Calculated properties

| crystal | space group | case | functional | density of states within about 0.4 eV of the Fermi level [states/eV per atom] | spin polarisation near the Fermi level [%] | largest spin moment on one atom [μB] | mean in-plane stress, positive in tension [GPa] |
|---|---|---|---|---|---|---|---|
| MnFe<sub>2</sub>Pd<sub>4</sub>Ni<sub>5</sub> | P4mm, tetragonal | -2.4% biaxial strain parallel to (110) | DFT (PBEsol) | 0.852 | -39.64 | 3.451 | -9.239 |